DFT results

CaZn2SiGe (Cmcm, orthorhombic)
functional: r²SCAN+SOC
remark: doubtful: the cell and its end members may not have kept one structure
energy of mixing from CaZn2Si2 and CaZn2Ge2 in the I4/mmm structure: 1.377 meV/atom